First-principles data

| Formula | Symmetry | Case | Method | Net p spin on the atom (in its PAW sphere) [electrons] |
|---|---|---|---|---|
| α-quartz SiO<sub>2</sub> | P3<sub>2</sub>21 | C replacing Si neighboring Li at an interstitial site, charge 0, spin 1/2, about C1 symmetry, nucleus: Li with 4 O at 1.70 to 2.26 Å, part of the defect, 2.87 Å from the atom with the most spin | HSE06 hybrid DFT | 0.001 |
| monoclinic HfO<sub>2</sub> | - | Rh replacing Hf, charge +1, spin 1, about C1 symmetry, nucleus: O with 1 Rh at 1.90 Å and 2 Hf at 2.09 to 2.17 Å, 1.9 Å from the atom with the most spin | HSE06 hybrid DFT | 0.098 |